Simulation summary

At the r2SCAN level, InAuS [R-3m] shows a formation energy of -0.08 eV per atom.
According to r2SCAN, SnBe3S3Se [Pmm2] has a ρ_calc of 3.577 g/cm³, a mean NN distance of 2.229 Å, a lattice parameter a of 3.604 Å, a b-axis length of 3.607 Å, a c of 11.46 Å and an average Sn-site bond length (4 nearest neighbors) of 2.775 Å.
When CdSnAs2 (I-42d) is measured, the formation enthalpy is -60.7 kJ/mol. According to SG4, CdSnAs2 [Amm2] (remark: doubtful: it includes the strain energy of another functional's geometry) has a formation energy of 0.00 eV per atom.
According to optPBE-vdW, C10Br8N2 [P21/c] has an average volume per atom of 21.5 Å^3/atom.